Computed values

LC-ωPBE-D3(BJ)/SMD//B3LYP-D4 gives the aqueous cleavage of the Si-N bond of Si(NHSiH3)(NH2)2-NH2 (a cluster model of silicon nitride) by HF with H3O⁺ (3 further explicit waters, etchant at 1 mol/L, its parts already together, associative path) (remark: this method missed its lab check) a ΔG (separated reactants → TS4, Si–F bond forms, T = 25 °C) of -77.6 kJ/mol, a G$_{rel}$ of the 4th intermediate (adduct, 25 °C, separated reactants as reference) of -162.9 kJ/mol, a ΔG of TS5 (Si–N cleavage) vs. separated reactants at 25 °C of -125.0 kJ/mol and a G$_{rel}$ of the product complex (25 °C, reference: infinitely separated reactants) of -158.4 kJ/mol. r²SCAN-D4//ωB97X-D3(BJ) gives the gas-phase dissociative electron attachment e⁻ + ZnCl(hfac) → ZnCl⁻ + hfac (hfac: hexafluoroacetylacetonato) (remark: not checked against measurements) a thermochemical threshold E$_{th}$(0 K) of 2.15 eV. r²SCAN+rVV10 gives one Al atom on a free-standing octahedral (1T) ZrS$_2$ monolayer missing one S atom from its upper face (as adsorbed, incident from above) an electrons lost by Al according to Bader charge analysis of 0.81 e, a shortest Al–S distance d$_{min}$ of 2.37 Å and a shortest Al–Zr distance d$_{min}$ of 3.04 Å. r²SCAN+rVV10 gives an O atom (in C4O4W; bonded to C; O-C 1.15 Å; one of 3 alike) of reacted W(CO)6 (split into C4O4W (on Ir and O) and 2 × CO (on Ir)) on Ir(111)-(2×2) with 0.25 ML of O in fcc sites (adsorbate coverage of 0.98 per nm²) (remark: other products may be lower) a height above the topmost non-hydrogen atom of the adsorbate-free surface of 2.8 Å. r²SCAN gives an O atom (bonded to 1 In, 1 Ga and 1 Zn; 2.59 Å from the defect) at an O vacancy holding one H (charge +1; as H on metal; the missing O was bonded to 1 Ga and 2 Zn; nearest metals Ga at 1.9 Å, Zn at 2.1 Å, Zn at 2.2 Å, Zn at 3.0 Å and Ga at 3.0 Å) in low-density a-InGaZnO$_4$ model with ρ = 5.24 g·cm⁻³ (remark: such values missed their lab check; a learned potential made the glass; includes a lasting rearrangement of the glass) a ¹⁷O NMR quadrupolar coupling parameter C_Q of 4.74 MHz and an asymmetry parameter η of the electric field gradient tensor of 0.52. RPBE ΔSCF on r²SCAN+rVV10 geometries gives a C atom (bonded to 2 C and N; one of 2 alike) of intact adsorbed benzotriazole on bare (010) surface of NiSi (space group Pnma, b < a and b < c) (adsorbate coverage of 0.89 per nm²) (remark: its lab check passed, but had no case like this; the thin slab distorts; the surface is metastable, as it has a lower form) a C 1s binding energy (referenced to the Fermi level, calibrated to one measured line) of 285.47 eV. transition-state theory on HSE06-D3(BJ)//r²SCAN+rVV10 predicts that the reaction [C6H13S]* + HfCp(NMe2)3 → NMe2* + [C6H13S]Hf(C5H5)(NMe2)2 (HfCp(NMe2)3 = (cyclopentadienyl)tris(dimethylamido)hafnium) at a full inhibitor layer of hexanethiol (bound by HexSH + OH* → C6H13S* + H2O; 4.2 per nm²), less one molecule per cell, on amorphous HfO$_2$ surface bearing 6.7 OH groups per nm² (surface cell area 1.19 nm², p = 10 Pa) (remark: not checked against measurements; from a constrained structure, not a true saddle; one patch of a glass that a learned potential made; with estimated vibrations) has a log10 of net reaction events per site per second at 150 °C, disregarding competing reactions of -17.2, a log10 of net reaction events per site per second at 250 °C, disregarding competing reactions of -15.3 and a log10 of net reaction events per site per second at 350 °C, disregarding competing reactions of -14.0. LAK + Boltzmann transport gives Al-terminated θ-CuAl2(110) roughened by 0.25 monolayer of its own atoms on random lattice sites (mean of 2 samples, cut with its top layer 1.35 Å above the next (Al) layer, termination variant 1, 163 Å² surface cell) (remark: the same calculation in r2SCAN missed its lab check on pure metals) a diffuse scattering fraction 1 - p (0 for specular scattering) of 0.840, a resistivity size-effect coefficient per surface, Δρ × t, thick-film limit, average over current directions of 11.29 μΩ cm nm, a (ρ − ρ$_{bulk}$)·d per surface of a thick film, current parallel to [001] of 10.50 μΩ cm nm and a (ρ − ρ$_{bulk}$)·d per surface of a thick film, current parallel to [1$\bar{1}$0] of 12.08 μΩ cm nm. LAK with a full core hole on r²SCAN geometries predicts that an O atom (of a hydroxyl; neighbours Zn at 1.97 Å (which has 4 O), Zn at 2.02 Å (4 O), In at 2.24 Å (6 O); H at 1.006 Å; 1.01 Å from the defect) at interstitial H (charge +1; as a hydroxyl; nearest metals Zn at 2.2 Å, Ga at 2.4 Å, Zn at 2.4 Å, In at 2.6 Å and In at 2.8 Å) in amorphous multicomponent oxide with In, Ga and Zn cations in a mole ratio of 2:1:1 (spectrum broadened by 1 eV, photon energies calibrated using the experimental ZnO peak) (remark: not checked against measurements; a learned potential made the glass) has an O K-edge peak absorption cross section (single peak) of 1.61 Mb. r²SCAN+rVV10 gives Hf(NEt2)4 adsorbed on dried amorphous SiO2, with strained, exposed Si and 1.4 free OH per nm² (coverage 0.34 per nm², intact) (remark: this method missed its lab check; one small patch, and a learned potential made the glass; the surface is metastable, as it has a lower form; at best metastable, as a reacted form is lower in r2SCAN+rVV10) an adsorbate binding energy E$_b$ (more negative = stronger binding) of -1.64 eV. CCSD(T)//ωB97X-D3(BJ) gives dissociative ionization of gas-phase SOF$_3$ by electron impact to give SF$_3$⁺ + O + 2e⁻ (remark: not checked against measurements) a thermochemical threshold E$_{th}$(0 K) of 12.21 eV. HSE06 on r²SCAN geometries predicts that an O atom (bonded to 3 In and 1 Ga; 3.40 Å from the defect) at interstitial H (charge +1; as a hydroxyl; nearest metals Ga at 2.5 Å, Ga at 2.6 Å, In at 2.7 Å, In at 2.8 Å and In at 2.9 Å) in amorphous InGaO_x (In/Ga = 2/1) (remark: such values missed their lab check; a learned potential made the glass) has a ¹⁷O NMR quadrupolar coupling parameter C_Q of -2.73 MHz. r²SCAN gives polar orthorhombic Hf$_{0.75}$Zr$_{0.25}$O$_2$ (space group Pca2₁) (no applied stress, Hf$_{24}$Zr$_8$O$_{64}$ quasirandom supercell (one configuration), homogeneous reversal via polar-spacer layer interchange) (remark: not checked against measurements; another path to the same state is lower) a transition-state energy for polarization switching, relative to the initial polar state of 66.9 meV per formula unit. HSE06 (relaxed in HSE06) + transition-state theory with r²SCAN prefactors gives an O vacancy in amorphous In-Zn oxide (In:Zn = 1:5) (mean over samples) (remark: a learned potential made the glass; not checked against measurements) a log10 of the effective defect diffusivity in cm²/s at 100 °C, Fermi level at the conduction band minimum, including trapping at charge 0 of -18.4, a log10 of the effective defect diffusivity in cm²/s at 200 °C, Fermi level at the conduction band minimum, including trapping at charge 0 of -14.7, a log10 of the effective defect diffusivity in cm²/s at 300 °C, Fermi level at the conduction band minimum, including trapping at charge 0 of -12.3 and a log10 of the effective defect diffusivity in cm²/s at 400 °C, Fermi level at the conduction band minimum, including trapping at charge 0 of -10.6. HSE gives the point defect $\mathrm{Mo_{i}}$ in Si (charge +1, spin 1/2, about C3v symmetry, nucleus: Si with 4 Si at 2.34 to 2.39 Å and 1 Mo at 2.49 Å, 2.49 Å from the atom with the most spin) (remark: sensitive to the k-mesh) an integrated spin magnetization in the atom's Voronoi volume of 0.001 electrons, a s-orbital spin population in the atom's PAW sphere of -0.005 electrons, a net p-electron spin within the atom's projector augmented-wave sphere of -0.018 electrons and an atomic d spin population ρ$_d$ (PAW sphere) of 0.014 electrons. r²SCAN-D4//ωB97X-D3(BJ) predicts that the gas-phase formation of SiHCl$_2$OCH$_3$ and H$_2$ from SiH$_2$Cl$_2$ and CH$_3$OH by protonolysis (remark: the same calculation in ωB97M-V missed its lab check on activation energies) has an activation enthalpy at 298 K relative to the separated reactants on the singlet surface of 94.3 kJ/mol. r²SCAN on r²SCAN+rVV10 geometries predicts that a surface O atom (bonded to 3 Y; 0.3 Å below the surface's top heavy atom; one of 12 alike) of clean (111) facet of bixbyite-structured Y$_2$O$_3$ has a net Bader charge of the oxygen atom in the ground state of -1.45 e, a Bader charge on core-ionised O, counting the hole's positive charge of -0.85 e and a range of initial-state O 1s core-level shifts among like atoms (max − min) of 0.52 eV. DD-r²SCAN gives the ($\mathrm{C_{O}}$ + $\mathrm{H_{i}}$) complex in monoclinic ZrO$_2$ (most stable configuration of each charge state) (remark: its two charges lie on unlike sites or axes; not checked against measurements) a (-/+) defect level above the top of the valence band of 3.33 eV, a pressure coefficient of the (+1/-1) transition level relative to the valence band maximum of 21 meV/GPa and a pressure dependence of the (+1/-1) level depth below E$_C$, d(E$_C$ − E$_T$)/dP of -20 meV/GPa. r²SCAN gives As1 Rh2 [Fm$\bar{3}$m] (r2SCAN-relaxed structure) a G/A (ballistic) across (001) of 0.749 ×10¹⁵ S/m², a G/A (ballistic) across (110) of 0.712 ×10¹⁵ S/m² and a G/A (ballistic) across (111) of 0.725 ×10¹⁵ S/m². r²SCAN gives the point defect $\mathrm{Pd_{Al}}$ in Al1 N1 a QTAIM charge of the Pd atom with the defect in the +2 charge state of 0.99 e, a QTAIM charge of the Pd atom with the defect in the +1 charge state of 0.87 e, a QTAIM charge of the Pd atom with the defect in the 0 charge state of 0.75 e, a QTAIM charge of the Pd atom with the defect in the -1 charge state of 0.54 e, a QTAIM charge of the Pd atom with the defect in the -2 charge state of 0.17 e and a QTAIM charge of the Pd atom with the defect in the -3 charge state of -0.29 e. r²SCAN gives an In atom (bonded to 5 O; 2.56 Å from the defect) at an O vacancy (charge +2; the missing O was bonded to 4 In; nearest metals In at 2.2 Å, In at 2.5 Å, In at 2.6 Å, In at 2.6 Å and In at 3.7 Å) in amorphous In-Ga-Zn oxide (In:Ga:Zn = 10:1:1) (remark: not checked against measurements; a learned potential made the glass; without the cell's charged background, about 0.2 eV higher per unit of positive charge; with the core hole its sign may differ) an In 1s BE shift (initial state only) vs. mean In BE of the defect-free film of 0.13 eV and an In 1s binding energy shift without final-state effects, relative to the same atom in the absence of the defect of 0.06 eV. RPBE//r²SCAN+rVV10 predicts that the reaction Ca* + BCl3(g) → [1 B in Ca's place, with 1 Cl adsorbed]* + CaCl2(g) at a top Ca atom (originally bonded to 5 O) on clean CaO(100) surface (lateral cell area of 1.37 nm²) (remark: not checked against measurements) has a ΔE of the conversion reaction of -1.48 eV. B2GP-PLYP-D3(BJ)//ωB97X-D3(BJ) predicts that the gas-phase dissociation InMe3(NMe3) → InMe2(NMe3) + CH3 (remark: not checked against measurements) has a bond strength (BDE, 0 K) of 2.80 eV. LAK on r²SCAN geometries gives an In atom (neighbours O at 2.10, 2.15, 2.15 and 2.21 Å; nearest metal In at 2.90 Å; 4.79 Å from the defect) with the most spin in its sphere at an O vacancy holding one H (charge 0; as H on metal; the missing O was bonded to 2 In and 2 Ga; nearest metals Ga at 2.0 Å, In at 2.3 Å, Ga at 2.4 Å, In at 2.4 Å and Ga at 3.4 Å) in amorphous In-Ga oxide (In:Ga = 3:1) (remark: a learned potential made the glass; it may ionize in a larger cell; this form is never the stable one in HSE06) a s-orbital spin population in the atom's PAW sphere of 0.134 electrons, an α minus β p-electron population in the atom's PAW sphere of 0.106 electrons and a n$_d$↑ − n$_d$↓ in the atom's PAW sphere of 0.002 electrons. LAK on r²SCAN geometries predicts that an H atom (neighbours Zn at 2.16 Å (which has 5 O); nearest O at 2.24 and 2.46 Å) with the most spin in its sphere at interstitial H (charge 0; as H on metal; nearest metals Zn at 2.2 Å, In at 2.5 Å, In at 2.6 Å, In at 2.9 Å and Zn at 3.0 Å) in amorphous InZnO_x (In/Zn = 1/2) (remark: a learned potential made the glass; the structure isn't a minimum in HSE06; this form is never the stable one in HSE06) has a s-orbital spin population in the atom's PAW sphere of 0.311 electrons. HSE gives the point defect $\mathrm{Cd_{Si}}$ in β-Si$_3$N$_4$ (spin-polarized, total moment 2 μB at charge state 0 and 1 μB at charge state -1) (remark: the spin is unsure; such energies were too low in their lab check) a vertical transition energy for radiative electron capture, initial charge state 0 of 4.34 eV and a Franck-Condon photoionization energy for hole release from charge 0 of 1.43 eV. HSE06 + transition-state theory with a kT/h prefactor gives an O vacancy near the interface of amorphous SiO2 on amorphous InGaZnO4 (0.7 Å into the amorphous InGaZnO4 from interface 2, total charge +1, reaction: H in the O vacancy → the vacancy + H on a nearby anion) (remark: one path at one site in one model; the products have a lower arrangement; not checked against measurements) a zero-point-corrected log10 of the reverse reaction rate in s⁻¹ at 125 °C of 2.3 and a zero-point-corrected log10 of the reverse reaction rate in s⁻¹ at 400 °C of 6.8. rev-vdW-DF2 gives the reaction Mo(N(CH3)2)2* + O* → Mo(CH3NCH2)(N(CH3)2)* + OH* on Mo(110) a r(C···H) of the scissile bond in the transition structure of 1.51 Å, a length of the forming H-O bond in the transition state of 1.20 Å, an abs(ν$_{imag}$) at the TS, rigid slab of 1271 cm^-1, a transition-state net Bader charge of the adsorbate of -1.56 e and a ΔE$_{ZPE}$‡ for the forward reaction of -0.16 eV. HSE06 ΔSCF on r²SCAN+rVV10 geometries gives a C atom (in C8H24N4Ta; bonded to 3 H and N; one of 8 alike) of reacted Ta(NMe2)5 (split into C8H24N4Ta (on Al and O) and C2H6N (on Al)) on pristine (0001) facet of α-phase Al$_2$O$_3$ (adsorbate coverage of 0.73 per nm²) (remark: not checked against measurements; other products may be lower) a core-level C 1s binding-energy shift (relative to C bonded to 3 H and N in gaseous Ta(NMe2)5) of 0.36 eV. a collision-limit estimate on CCSD(T)//PBE0-D3(BJ) gives the gas-phase reaction SF → S + F (remark: not checked against measurements) a log10 of an upper bound on the high-pressure rate constant in s⁻¹ at 200 °C of -22.1, a log10 of an upper bound on the high-pressure rate constant in s⁻¹ at 300 °C of -15.6 and a log10 of an upper bound on the high-pressure rate constant in s⁻¹ at 400 °C of -11.0. a collision-limit estimate on r²SCAN-D4//PBE0-D3(BJ) predicts that the gas-phase reaction BH2(OMe) → BH(OMe) + H (remark: not checked against measurements) has a log10 of an upper bound on the high-pressure rate constant in s⁻¹ at 200 °C of -29.0, a log10 of an upper bound on the high-pressure rate constant in s⁻¹ at 300 °C of -21.0 and a log10 of an upper bound on the high-pressure rate constant in s⁻¹ at 400 °C of -15.3. HSE06 (partly with r²SCAN force constants) + T-matrix and Boltzmann transport gives the point defect $\mathrm{Fe_{C}}$ in 4H-SiC (4H, C k site, neutral charge state, off-site Fe (interstitial–vacancy-like), defect concentration 1×10²⁰ cm⁻³) (remark: the same calculation in r2SCAN missed its lab check; from a small supercell, whose images affect the defect strongly) a mean phonon scattering rate at 2 THz due solely to defect-induced IFC changes of 0.35 ns⁻¹, a mean phonon scattering rate at 3 THz due solely to defect-induced IFC changes of 2.2 ns⁻¹, a mean phonon scattering rate at 4 THz due solely to defect-induced IFC changes of 11 ns⁻¹, a mean phonon scattering rate at 6 THz due solely to defect-induced IFC changes of 130 ns⁻¹, a mean phonon scattering rate at 8 THz due solely to defect-induced IFC changes of 130 ns⁻¹ and a mean phonon scattering rate at 12 THz due solely to defect-induced IFC changes of 140 ns⁻¹.